First-principles data

Formula, Symmetry, System, Functional, Result
IrSr2Zn, R3m, -, r²SCAN, V/N 32.6 A^3/atom
CoGeHf, Pnma, -, DFT-LDA, D(E) averaged from about 0.4 eV below to about 0.4 eV above E_F 0.701 states/eV per atom
A15 GeNb3, -, "rhodium substitutional on germanium (Rh_Ge), on 1 of 8 sublattice sites", BLYP, D(E) averaged from about 0.4 eV below to about 0.4 eV above E_F 1.004 states/eV per atom
TiCr6P4, P-6m2, -, GGA-PBEsol, lattice parameter a 7.016 angstrom; c-axis length 3.038 angstrom